Rb2PtAs2 (Cmcm) by mBJ => computed minimum direct gap minus fundamental gap with the modified Becke–Johnson potential 0.07 eV